DFT results

| Compound | Symmetry | Case | Method | Remark | Effective mass of electrons [m_e] | measured |
|---|---|---|---|---|---|---|
| monoclinic RhTeCl | C2/m | +2.4% shear strain between [001] and [010] | r2SCAN+D3(BJ) | doubtful | 0.46 | - |
| NaMg2AlSeS3 | Cm | -2% biaxial strain in the (010) plane | HSE06 | - | 0.26 | - |
| trigonal Al3Ga5Te3Se5 | P3m1 | at 0.5 GPa | MVS | - | 0.59 | - |
| orthorhombic indium(II) sulfide | - | - | r2SCAN | - | 0.35 | electron mass = 0.4 m_e (orthorhombic) |
| monoclinic SnMgS3 | C2/c | - | SCAN | - | 0.26 | - |
| monoclinic Ta2ScLuO8 | P2 | +1.5% biaxial strain in the (100) plane, other dimensions held | LAK | doubtful | 2.24 | - |
| cubic xenon | Im-3m | +3.6% shear strain between [001] and [110] | r2SCAN+D3(BJ) | - | 0.41 | - |
| NaSr2Pb2B3N6 | Fmmm | - | r2SCAN | - | 0.48 | - |
| tetragonal HfNaK2OF5 | I4mm | - | PBEsol | - | 0.55 | - |
| rhombohedral InSbS2 | R3m | +0.75% biaxial strain in the (0001) plane | rVV10 | - | 0.30 | - |
| orthorhombic Au4RbFr3 | Pmmm | - | r2SCAN | - | 0.24 | - |
| HfZr2SiO8 | Pmmn | - | GAM | doubtful | 1.11 | - |
| tetragonal ZnMgO2 | I-42d | - | PBEsol | - | 0.27 | - |
| monoclinic lanthanum pyrosilicate | P21 | - | PBEsol | doubtful: two programs disagree under PBEsol | 1.28 | - |
| monoclinic YAuO2 | C2/m | on the lattice of AuBiO2 | LDA | - | 0.43 | - |
| rhombohedral InHgN3O6 | R3 | - | SG4 | - | 0.39 | - |
| AlB5N5P | P-6m2 | - | MGGAC | - | 0.57 | - |
| γ-Ta2Ba4O9 | P63/m | - | optPBE-vdW | doubtful | 1.06 | - |
| trigonal Nb2SrSe6 | P-31m | - | PBEsol | doubtful: the gap is so narrow that the bands may be inverted | 0.57 | - |
| tetragonal ZrAlAgTe4 | I-4 | - | r2SCAN | - | 0.63 | - |
| triclinic C26H8I2F14N2O4 | P-1 | - | r2SCAN+D3(BJ) | doubtful: two programs disagree under rVV10 | 3.38 | - |
| SrCu2SiS4 | P-42c | at 3 GPa | r2SCAN | doubtful | 0.42 | - |
| C38H22 | P21/c | - | r2SCAN+D4 | doubtful: the k-points may have missed a band edge, or a crossing of bands | 3.17 | - |
| monoclinic C12H16CdN2O8 | C2/m | - | rVV10 | - | 2.08 | - |